First-principles data

r²SCAN+rVV10 gives vacancy-compensated Dy-doped ZrO2 in the antipolar Pbca structure, 18.8% Dy on cation sites, 4.69% V_O on O sites (stress-free, Zr26Dy6O61 SQS supercell, one configuration) (remark: the antipolar phase is strongly distorted; a more distorted form of the stress-free antipolar phase is lower) an effective coordination number of Dy of 6.8, an average bond length of Dy of 2.310 Å, an effective coordination number of Zr of 6.6, an average bond length of Zr of 2.143 Å, an effective coordination number of O of 3.4 and an average bond length of O of 2.164 Å.